CsCl-type nickel beryllide (compare: elements) was studied in RPBE, where its band gap in RPBE equals 0.00 eV.